* cubic ScPt3(111) on trigonal SrMg2N2(0001): r2SCAN+rVV10 with HSE06 band edges (remark: this method failed a lab check: a barrier's change between two metals on one substrate) Schottky barrier to the conduction band 1.90 eV, Schottky barrier to the valence band 1.05 eV
* rhombohedral Ni3Se2(01-12) on cubic InP(110): r2SCAN+rVV10 with HSE06 band edges (remark: this method failed a lab check: a barrier's change between two metals on one substrate) Schottky barrier to the conduction band 0.41 eV, Schottky barrier to the valence band 0.98 eV